Calculated properties

r2SCAN+rVV10 gives the monoclinic Ta2O5(111)/monoclinic LaVO4(001) interface a separation work of 1.13 J/m2, a shortest distance across the interface of 2.03 Å and an interface dipole of 0.883 eV.
r2SCAN+rVV10 gives the cubic V(110)/cubic Y2C3(110) interface a separation work of 3.87 J/m2, a shortest distance across the interface of 1.95 Å and a CPD of 2.37 eV.